First-principles data

crystal  space group  method  result
Ba2Au4Ge3Si  P-4m2  r2SCAN  shortest Au–Ge bond length 2.61 Å; shortest Au–Si bond length 2.61 Å; shortest Ba–Ge bond length 3.50 Å
Ba3FeO4  R-3c  r2SCAN+U  shortest Fe–O bond length 1.87 Å; shortest Ba–O bond length 2.73 Å
Ag5Al6Ga  C2/m  r2SCAN  shortest Ag–Al bond length 2.76 Å; shortest Ga–Al bond length 2.78 Å
AlCu5Pd2  Pbam  r2SCAN  shortest Pd–Al bond length 2.52 Å; closest Cu–Cu contact distance 2.57 Å
AuCTi2  R-3m  r2SCAN  shortest Ti–C bond length 2.12 Å; shortest Ti–Au bond length 2.85 Å
Li3TlCl6  R3  r2SCAN  shortest Li–Cl bond length 2.48 Å; shortest Tl–Cl bond length 2.58 Å
C3Te2Y8  P-1  r2SCAN  shortest Y–C bond length 2.44 Å; shortest Y–Te bond length 3.01 Å
TeY  P63/mmc  r2SCAN+rVV10  shortest Y–Te bond length 3.09 Å